HSE06 run on (110) CuNi2Mo surface in P4/mmm, #123, d_slab = 5.5 Å (remark: doubtful) finished: density of states within about 0.2 eV of the Fermi level = 0.411 states/eV per atom
r²SCAN+rVV10 run on (001) SnZrMg surface in P4/nmm, #129, d_slab = 7.8 Å finished: density of states within about 0.2 eV of the Fermi level = 0.710 states/eV per atom